decomposition of surface-bound CH2CHC(C)O to surface-bound CHCHC(C)O and hydrogen adatom on Ru(10-15) by r2SCAN+rVV10//rev-vdW-DF2 (remark: not checked against measurements) -> reaction energy for separately adsorbed reactants and products 0.00 eV